Simulation summary

| Formula | Case | Functional | Remark | Result |
|---|---|---|---|---|
| single W adatom on the Cu_0.75In_0.25 top layer of Cu(111) | - | PBEsol | not checked against measurements; the adatom is metastable, as it's lower once it enters or rearranges the surface; functionals disagree on its spin; the added element's arrangement is assumed | activation energy for adatom hopping along the easiest direction 0.763 eV; E_a (exchange mechanism, adatom with surface atom) 0.829 eV |
| InP | interstitial H, in the q = +1 charge state | PBEsol (partly with r2SCAN force constants) + T-matrix | not checked against measurements; the defect's scattering is probably a little low; a weak resonance can come from the cell's size; rough, as an atom is too loosely held to be harmonic | resonance frequency for phonon scattering 1.1 THz |
| wurtzite AlN with Zn on 8.33% of the cation sites and Ti on 8.33% of the cation sites | stress-free, one quasi-random Al40Zn4Ti4N48 cell, uniform polarization reversal through the layered hexagonal structure | LDA | the same calculation in r2SCAN+rVV10 missed its lab check; real films switch at far lower fields | intrinsic coercive field from the maximum slope of the switching path, forward 21.0 MV/cm; ideal coercive field from the steepest point of the switching energy profile, backward 20.0 MV/cm |
| Mo(110)-(2×1)-O (θ = 1/2, 3-fold hollow sites) | C atom (bonded to 3 H and N; one of 2 alike) of intact adsorbed HNMe2, adsorbate coverage of 0.89 per nm² | r2SCAN ΔSCF on r2SCAN+rVV10 geometries | its lab check passed, but had no case like this | carbon 1s electron binding energy below the Fermi level after calibration against a single experimental peak 285.74 eV |
| AlN | interstitial Mg, μ_i = μ_i(pure element) for every species | rev-vdW-DF2 with HSE06 band edges | a lower state may be missing; not checked against measurements | defect formation energy E^f for a mid-gap Fermi level 4.66 eV; preferred defect charge q with the electron chemical potential at mid-gap 2 e |
| tetragonal F2Mg | Ga at the Mg position | r2SCAN with HSE06 band edges | a further charge may be stable; this method missed its lab check | most positive stable charge state 1 e; lowest stable net charge -1 e |
| the aqueous oxidation of the Ga-Sb bond of Ga(OH)2(H2O)-SbH2 (a cluster model of GaSb) by H2O2 | 3 further explicit waters, etchant at 1 mol/L, multistep oxidation | ωB97M-V/C-PCM//B3LYP-D4 | this method missed its lab check; the change with temperature is unreliable; B3LYP-D4 and ωB97M-V disagree, so the saddle may be misplaced; probably too high, as this functional overestimates saddles with a long O-O bond; the metal has fewer neighbors than in many solids, so may react far more easily than its film; the metal may hold too few waters; ωB97M-V's barriers on metals are below measured ones | log10 of the Eyring rate constant per bond (s⁻¹) at 80 °C and 1 M etchant -4.6 |
| SiI3CH3* → SiI2CH3* + I* on the Si-terminated tetragonal WSi2(112) surface | - | rev-vdW-DF2 | not checked against measurements | ΔE of reaction with adsorbates at infinite separation -1.55 eV |
| gaseous MoMeF5 | name: pentafluoro(methyl)molybdenum | ωB97X-D3(BJ) | - | ZPE 1.359 eV |
| Al0.75Sc0.25N:Ga (8.33 cat%), layered hexagonal structure with the layers fixed flat | in-plane lattice fixed to that of wurtzite (0001) at 0% biaxial strain, one Al32Sc12Ga4N48 special quasirandom structure | LDA | not checked against measurements | ΔE vs. wurtzite film 267.0 meV per formula unit |
| amorphous indium zinc oxide with an atomic In:Zn ratio of 5:1 | In atom (bonded to 5 O at 2.01 to 2.20 Å), quenched, defect-free, sample ID 1 | HSE06 on r2SCAN geometries | such values missed their lab check, which had only other elements; a learned potential made the glass | ¹¹⁵In nuclear quadrupole coupling constant (C_Q) -202 MHz |
| dissociation step *Rh(CH2CHCH2)3 → *Rh(CH2CHCH2)2 + *CH2CHCH2 on O/Rh(111) with 5.1 O atoms per nm² already on the surface | slab cell with a surface area of 1.57 nm² | r2SCAN+rVV10//rev-vdW-DF2 | the same calculation in rev-vdW-DF2 missed its lab check on clean surfaces' barriers; the clean surface was searched harder than the layer; only an estimate, as no saddle converged; the slab's lower magnetic state isn't used; the clean surface's value is doubtful | E_TS(covered) − E_TS(clean), both relative to the gas phase 0.01 eV |
| acac(ads) + N2H4(ads) → Hacac(ads) + NH2NH(ads) on Ru(10-11) | Hacac: acetylacetone (enol), acac: acetylacetonate | harmonic transition-state theory on rev-vdW-DF2 | this method missed its lab check on barriers; the barrier may be too low, as DFT didn't follow the whole path | log10 of the forward rate coefficient in s⁻¹ per surface site at 200 °C, for unit coverages of the reactants 4.2; log10 of the forward rate coefficient in s⁻¹ per surface site at 300 °C, for unit coverages of the reactants 5.7; log10 of the forward rate coefficient in s⁻¹ per surface site at 400 °C, for unit coverages of the reactants 6.8; log10 of the reverse rate constant in s⁻¹ at 300 °C, per site at unit coverages 5.7 |
| baddeleyite (O2Zr) | Re at the Zr position, spin magnetic moments of 0 and 1 μB in charge states +3 and +2, respectively | HSE06 | the host also self-traps holes; such energies were too low in their lab check | vertical luminescence energy for valence-band hole capture, initial defect charge +2 0.58 eV; vertical photoionization energy for hole emission from charge state +3 2.39 eV |
| polar orthorhombic (Pca21) HfO2 with Y on 3.12% of the cation sites and Nb on 3.12% of the cation sites | zero stress, one Hf30YNbO64 SQS supercell, coherent switching path through the t-phase | r2SCAN+rVV10 | this method missed its lab check; real films switch at far lower fields | intrinsic coercive field from the maximum slope of the switching path, forward 17.5 MV/cm; ideal coercive field from the steepest point of the switching energy profile, backward 17.4 MV/cm |
| α-cristobalite SiO2(101) with 4.9 single silanols per nm² | etch step (*NH)3SiF + HCl(g) → (*NH)2SiClF + *NH2 (HCl breaking the Si-N back bond; NH in place of three of the site's O neighbours), 1.63 nm² cell | ωB97M-V//r2SCAN+rVV10 with a CCSD(T) cluster correction | r2SCAN+rVV10 missed its lab check on barriers; a higher saddle may lie on the way; the saddle covers only a later part of the step | intrinsic activation energy (relative to the adsorbed reactant) 0.84 eV; transition-state energy relative to the separated reactants 0.40 eV; overall barrier (largest rise from any state to a later one) 0.84 eV |
| polar orthorhombic (Pca21) HfO2 with Si on 3.12% of the cation sites and Ti on 3.12% of the cation sites | stress-free, one quasi-random Hf30SiTiO64 cell | LDA | not checked against measurements | Hill-averaged bulk modulus 211 GPa; VRH shear modulus 107 GPa |
| amorphous InGaZnO4 (cooled at 270 K/ps) | Zn atom (bonded to 4 O at 1.87 to 2.03 Å), defect-free, quenched sample 1 | r²SCAN | such values missed their lab check; a learned potential made the glass | ⁶⁷Zn NMR quadrupolar coupling parameter C_Q 21.8 MHz; quadrupolar asymmetry parameter η_Q 0.67 |
| the gas-phase dissociative ionization e⁻ + Zn(allyl) → Zn⁺ + allyl + 2 e⁻ | - | PBE0-D3(BJ)//ωB97X-D3(BJ) | not checked against measurements | thermochemical threshold E_th(0 K) 9.40 eV |
| gas-phase dissociative electron attachment e⁻ + AlMe2(NiPr2) → AlMe2 + NiPr2⁻ | - | PBE0-D3(BJ)//ωB97X-D3(BJ) | not checked against measurements | thermochemical threshold E_th(0 K) 3.12 eV |
| V_O containing one H in amorphous In_5Ga_1Zn_3O_x | E_F − E_CBM = 0, vs. ½O2 and ½H2 | HSE06 | a learned potential made the glass; not checked against measurements | standard deviation of the formation energy over sites, charge state +1 0.37 eV |
| amorphous phase of In-Ga-Zn-O with 10:1:1 cation stoichiometry | O atom (bonded to 3 In at 2.10 to 2.20 Å), quenched, defect-free, sample ID 4 | r2SCAN with semicore states | such values missed their lab check; a learned potential made the glass | ¹⁷O quadrupolar coupling constant C_Q 5.22 MHz |
| amorphous phase of In-Ga-Zn-O with 1:1:2 cation stoichiometry | Zn atom (neighbours O at 1.93, 2.00 and 2.03 Å; H at 1.66 Å; nearest metal Zn at 2.57 Å; 1.66 Å from the defect) at interstitial H (charge -1; as H on metal; nearest metals Zn at 1.7 Å, Zn at 1.8 Å, Ga at 2.2 Å, Zn at 2.9 Å and Zn at 3.1 Å) | HSE06 on r2SCAN geometries | such values missed their lab check; a learned potential made the glass; usually not the lowest form at this charge; includes a lasting rearrangement of the glass | ⁶⁷Zn NMR quadrupolar coupling parameter C_Q -18.6 MHz; quadrupolar asymmetry parameter η_Q 0.55 |
| amorphous phase of In-Ga-Zn-O with 4:2:3 cation stoichiometry | In atom (bonded to 5 O; 3.26 Å from the defect) at an O vacancy holding two H (charge 0; as two H on metals; the missing O was bonded to 3 In; nearest metals In at 1.9 Å, In at 2.2 Å, In at 2.3 Å, Zn at 2.9 Å and Zn at 3.2 Å) | LAK on r2SCAN geometries | such values missed their lab check, which had only other elements; a learned potential made the glass | ¹¹⁵In nuclear quadrupole coupling constant (C_Q) -86 MHz |